DFT results

We ran r²SCAN on VCoIr (P63/mmc) and found that its computed E_gap is 0.0 eV.
We ran HSE on Np1 Rb3 Sc2 Te6 (C2/m, monoclinic) and found that its computed E_gap is 1.6 eV.
When Br6 Ce1 Cu1 (C2/m, monoclinic) is calculated with HSE, the computed E_gap is 1.9 eV.
When O12 P4 Rb2 Sr1 (I-4, tetragonal) is calculated with HSE, the computed E_gap is 7.6 eV.